{"formula": "a-HfO₂ with an areal fluorine density of 6.7×10¹⁴ cm⁻²", "case": "reaction Hf* + F* + HBr(g) → HfBr* + HF(g) at a top Hf atom (originally bonded to 5 F and 1 O), 1.19 nm² cell", "xc": "ωB97M-V//r2SCAN+rVV10", "remark": "not checked against measurements; one patch of a glass that a learned potential made; the surface is metastable, as it has a lower form", "reaction energy of the ligand's uptake [eV]": 0.10}
{"formula": "fluorinated α-Al2O3(0001), with 15.3 F per nm²", "case": "reaction Al* + F* + SiBr4(g) → AlBr* + SiFBr3(g) at a top Al atom (originally bonded to 3 O and 3 F), 1.37 nm² cell", "xc": "r2SCAN+rVV10", "remark": "not checked against measurements", "reaction energy of the ligand's uptake [eV]": 0.89}
{"formula": "α-AlF₃(01-12) at the pentacoordinated surface site", "case": "reaction AlBr* + F* + SiBr4(g) → AlBr2* + SiFBr3(g) at a top Al atom (originally bonded to 5 F), 1.92 nm² cell", "xc": "r2SCAN+rVV10", "remark": "not checked against measurements; a state may be metastable", "reaction energy of the ligand's uptake [eV]": 0.03}